Calculated properties

orthorhombic Zr4PtCu (#65) | r2SCAN | N(E_F): 0.77 per eV per atom
orthorhombic ScRhIr2B2 (#65) | r2SCAN | N(E_F): 0.24 per eV per atom
orthorhombic Ca2LaZn3 (#65) | r2SCAN | N(E_F): 0.67 per eV per atom
Zr3C2As (P63/mmc) | r2SCAN | N(E_F): 0.33 per eV per atom
orthorhombic Pt3Ge2 (#62) | r2SCAN | N(E_F): 0.30 per eV per atom
cubic FeAl12 (#204) | r2SCAN | N(E_F): 0.21 per eV per atom
ThSi2 (I41/amd) | r2SCAN | N(E_F): 0.68 per eV per atom
FePt2Cu (I4/mmm) | r2SCAN | N(E_F): 0.40 per eV per atom
Ba2Au5In3 (P-4m2) | r2SCAN | N(E_F): 0.34 per eV per atom
Cr3Se4 (P-3m1) | r2SCAN+rVV10 | N(E_F): 0.31 per eV per atom
Ca2Cu3AgGa4 (P-4m2) | r2SCAN | N(E_F): 0.45 per eV per atom
trigonal Mn8Ga4CN3 (#164) | r2SCAN | N(E_F): 0.44 per eV per atom
orthorhombic Zr2Cr3Ru (#63) | r2SCAN | N(E_F): 0.63 per eV per atom
monoclinic Pu2Br2Cl3 (#12) | r2SCAN+U | N(E_F): 0.88 per eV per atom
orthorhombic SrCu5Zn7 (#44) | r2SCAN | N(E_F): 0.37 per eV per atom
tetragonal Rh5In7 (#107) | r2SCAN | N(E_F): 0.61 per eV per atom
tetragonal VNi4P2 (#136) | r2SCAN | N(E_F): 0.51 per eV per atom
monoclinic InIr3Te5 (#10) | r2SCAN | N(E_F): 0.22 per eV per atom
trigonal SrAgAu2Ga2 (#164) | r2SCAN | N(E_F): 0.34 per eV per atom
tetragonal CaLa3Pd12 (#123) | r2SCAN | N(E_F): 0.27 per eV per atom
tetragonal La2Pd4InGe3 (#115) | r2SCAN | N(E_F): 0.55 per eV per atom
monoclinic Y2MgCu2 (#15) | r2SCAN | N(E_F): 0.73 per eV per atom
Y3Cu7Al2 (R-3m) | r2SCAN | N(E_F): 0.61 per eV per atom
tetragonal La5Co2Ag (#140) | r2SCAN | N(E_F): 0.69 per eV per atom
hexagonal Sr2Mn12P7 (#174) | r2SCAN | N(E_F): 0.52 per eV per atom
monoclinic Pd5Si (#12) | r2SCAN | N(E_F): 0.47 per eV per atom
BiRhGeO6 (P-31c) | r2SCAN | N(E_F): 0.16 per eV per atom
Mn2TaTe3 (P21/m) | r2SCAN+rVV10 | N(E_F): 0.27 per eV per atom
monoclinic FeNiPt (#8) | r2SCAN | N(E_F): 0.70 per eV per atom
monoclinic Sr3Ag4Si2 (#12) | r2SCAN | N(E_F): 0.42 per eV per atom
tetragonal Sr2MnIr4Ge3 (#115) | r2SCAN | N(E_F): 0.34 per eV per atom
tetragonal Ba2AgO2Cl2 (#139) | r2SCAN | N(E_F): 0.098 per eV per atom